Simulation summary

r²SCAN+rVV10 with HSE06 band edges gives fcc Ni(111) deposited on orthorhombic Rb2P3(111) (remark: this method failed a lab check: a barrier's change between two metals on one substrate) an electron barrier of 0.28 eV and a hole barrier of 1.07 eV.
r²SCAN+rVV10 gives hexagonal Zr5Al3C(10-10) on monoclinic TaSe3(001) a work of separation of 1.80 J/m², a shortest distance across of 2.34 Å and a contact potential of -0.96 eV.
a dielectric-dependent hybrid + SOC predicts that the β-Al1.25In0.25Ga0.5O3/β-AlIn0.25Ga0.75O3 interface on β-AlIn0.25Ga0.75O3(−201) (remark: this method failed a lab check: barrier for holes) has a hole barrier from the first layer into the second of -0.080 eV.
r²SCAN gives a crystalline MoTiC2/amorphous Al2O3 stack, with 7 interfacial O atoms per nm² (remark: a learned potential made the glass) a work function of the parted electrode of 5.335 eV.
r²SCAN gives Zn substituting for Ga or In at the In0.25Ga0.75N/GaN(0001) interface (2.85·10¹⁴ at./cm²) a segregation energy (from the interior of GaN) of -0.09 eV, a segregation energy (from the interior of In0.25Ga0.75N) of 0.05 eV, a partition energy (inside In0.25Ga0.75N less inside GaN) of -0.14 eV and a shift of the band offsets (In0.25Ga0.75N less GaN) of 0.03 eV.
r²SCAN+rVV10 with dielectric-dependent hybrid r²SCAN band edges predicts that the cubic ZnS(110)/tetragonal CuAlS2(110) heterojunction (remark: this method missed its lab check) has a conduction offset (film less substrate) of -0.34 eV.
r²SCAN+rVV10 with HSE06 band edges predicts that P63/mmc V2GaC(0001) on Pnma LaYO3(110) (remark: this method failed a lab check: a barrier's change between two metals on one substrate) has an electron barrier of 1.99 eV and a hole barrier of 4.36 eV.
HSE06 + SOC gives Cd0.4375Mg0.5625Te/CdTe on CdTe(001) an electron barrier from the first layer into the second of -0.518 eV, a hole barrier from the first layer into the second of -0.355 eV, a computed first layer's gap of 2.139 eV and a computed second layer's gap of 1.266 eV.